formula, space group, case, method, remark, result
C2SiTa, Pmm2, -, GGA-PBE, -, density of electronic states g(E) within roughly 0.2 eV on either side of the Fermi level 0.357 states/eV per atom
Al4Ba, I4/mmm, at a pressure of 4 GPa, r²SCAN, -, density of electronic states g(E) within roughly 0.2 eV on either side of the Fermi level 0.240 states/eV per atom
WTiO4, Cmmm, "+3% biaxial strain in the (010) plane, other dimensions held", GGA-PBE, -, density of electronic states g(E) within roughly 0.2 eV on either side of the Fermi level 0.710 states/eV per atom
AgNi2Sn, Fm-3m, +3.6% (110) biaxial strain, LDA, -, density of electronic states g(E) within roughly 0.2 eV on either side of the Fermi level 0.588 states/eV per atom; ⟨vF⟩ 5.909 10⁵ m/s
CsTiICl2, P4/mmm, -1.5% uniaxial strain along [100], GGA-PBE, -, density of electronic states g(E) within roughly 0.2 eV on either side of the Fermi level 0.697 states/eV per atom; near-EF spin polarization 100 %; highest spin moment of any atom 1.454 μB
BNi, Pnma, -, GGA-PBE, -, density of electronic states g(E) within roughly 0.2 eV on either side of the Fermi level 0.413 states/eV per atom
Nb2O3Se, P3m1, +1.5% (0001) biaxial strain, LDA, -, density of electronic states g(E) within roughly 0.2 eV on either side of the Fermi level 0.994 states/eV per atom
TaNb2TiC3, R3m, -, r²SCAN+SOC, -, density of electronic states g(E) within roughly 0.2 eV on either side of the Fermi level 0.515 states/eV per atom
CaPbPd2Zr, Cmmm, -, rSCAN, -, density of electronic states g(E) within roughly 0.2 eV on either side of the Fermi level 0.478 states/eV per atom
body-centered cubic Au, -, -, LDA, -, density of electronic states g(E) within roughly 0.2 eV on either side of the Fermi level 0.296 states/eV per atom; ⟨vF⟩ 13.60 10⁵ m/s
Hg4Sb, R-3m, in the unit cell of Hg4As, GGA-PBEsol, -, density of electronic states g(E) within roughly 0.2 eV on either side of the Fermi level 0.424 states/eV per atom
CoNiPt2Si4, Pm, at a pressure of 12 GPa, GGA-PBE, -, density of electronic states g(E) within roughly 0.2 eV on either side of the Fermi level 0.258 states/eV per atom
NbC, F-43m, -, GGA-PBE, -, density of electronic states g(E) within roughly 0.2 eV on either side of the Fermi level 0.497 states/eV per atom; ⟨vF⟩ 5.343 10⁵ m/s
Nb2PdSi4Ta, Pm, -, rev-vdW-DF2, -, density of electronic states g(E) within roughly 0.2 eV on either side of the Fermi level 0.434 states/eV per atom
FeMoP2, P-3m1, -, r²SCAN, -, density of electronic states g(E) within roughly 0.2 eV on either side of the Fermi level 0.588 states/eV per atom; ⟨vF⟩ 3.140 10⁵ m/s
CuNi3, Cmmm, -, LDA, -, density of electronic states g(E) within roughly 0.2 eV on either side of the Fermi level 1.393 states/eV per atom; ⟨vF⟩ 2.511 10⁵ m/s; near-EF spin polarization -49.52 %; highest spin moment of any atom 0.465 μB
In, I4/mmm, at a pressure of 1 GPa, RPBE, -, density of electronic states g(E) within roughly 0.2 eV on either side of the Fermi level 0.468 states/eV per atom; ⟨vF⟩ 14.36 10⁵ m/s
MoAl3, I4/mmm, -, r²SCAN, -, density of electronic states g(E) within roughly 0.2 eV on either side of the Fermi level 0.666 states/eV per atom; ⟨vF⟩ 3.645 10⁵ m/s
Ti3Ir3GeSi2, P-6, -, GGA-PBEsol, -, density of electronic states g(E) within roughly 0.2 eV on either side of the Fermi level 0.712 states/eV per atom
NiSiTa, F-43m, -, LDA (VWN), -, density of electronic states g(E) within roughly 0.2 eV on either side of the Fermi level 0.730 states/eV per atom; ⟨vF⟩ 3.825 10⁵ m/s
FeLa2O6Sc, P4/mmm, at a pressure of 3 GPa, LDA, -, density of electronic states g(E) within roughly 0.2 eV on either side of the Fermi level 0.410 states/eV per atom; near-EF spin polarization -78.18 %
MnN2Sn, P3m1, -1.5% (0001) biaxial strain, LDA, doubtful, density of electronic states g(E) within roughly 0.2 eV on either side of the Fermi level 0.505 states/eV per atom; near-EF spin polarization -39.84 %
CHf4N3, I4/mmm, at a pressure of 4 GPa, GGA-PBEsol, -, density of electronic states g(E) within roughly 0.2 eV on either side of the Fermi level 0.254 states/eV per atom
N5Nb2Zr3, R-3m, -, r²SCAN, -, density of electronic states g(E) within roughly 0.2 eV on either side of the Fermi level 0.368 states/eV per atom
Ga3PAsSb, P3m1, +1.5% biaxial strain in the (0001) plane, GGA-PBEsol, -, density of electronic states g(E) within roughly 0.2 eV on either side of the Fermi level 0.035 states/eV per atom; strain energy 4.397 meV per atom; ⟨σ∥⟩ (tension positive) 2.054 GPa
CrMoN2, P-3m1, -, GGA-PBE, doubtful, density of electronic states g(E) within roughly 0.2 eV on either side of the Fermi level 0.690 states/eV per atom; ⟨vF⟩ 4.304 10⁵ m/s
PdRh, P4/mmm, -1.2% strain applied along the [110] axis, SCAN, -, density of electronic states g(E) within roughly 0.2 eV on either side of the Fermi level 1.629 states/eV per atom; ⟨vF⟩ 3.800 10⁵ m/s; strain energy 1.500 meV per atom; tension-positive uniaxial stress -2.415 GPa
PdPtSe2, R3m, -, rev-vdW-DF2, -, density of electronic states g(E) within roughly 0.2 eV on either side of the Fermi level 0.554 states/eV per atom; ⟨vF⟩ 6.328 10⁵ m/s
NbSe2, -, "2D sheet, in-plane strain: +1.5%, biaxial", GFN1-xTB (tight binding), -, density of electronic states g(E) within roughly 0.2 eV on either side of the Fermi level 1.597 states/eV per atom; strain energy 2.571 meV per atom; average in-plane stress (tensile positive) 0.829 N/m
NaCl-type CdTe, -, -1.5% strain applied along the [110] axis, GGA-PBE, -, density of electronic states g(E) within roughly 0.2 eV on either side of the Fermi level 0.436 states/eV per atom; ⟨vF⟩ 5.464 10⁵ m/s
GaInPSb, P3m1, -, r²SCAN+D3(BJ), -, density of electronic states g(E) within roughly 0.2 eV on either side of the Fermi level 0.132 states/eV per atom
CGeOSr, R3m, -, GGA-PBE, -, density of electronic states g(E) within roughly 0.2 eV on either side of the Fermi level 1.162 states/eV per atom; ⟨vF⟩ 1.725 10⁵ m/s